Simulation summary

formula; system; functional; remark; ΔEr with respect to the isolated gas molecule and the empty glass host (exothermic if < 0) [eV]
GeS2 in the amorphous state; reaction S-S + HCl → S-Cl + H-S of one molecule with one S-S bond, at one 2.06 Å bond picked for a low product, with the attacked S bonded to 1 S and 1 Ge, and the leaving S to 1 S and 1 Ge at an angle of 114° to the bond; rev-vdW-DF2 on r²SCAN+rVV10 geometries; "the same calculation in r2SCAN+rVV10 missed its lab check on reaction energies; a learned potential made the glass"; -0.24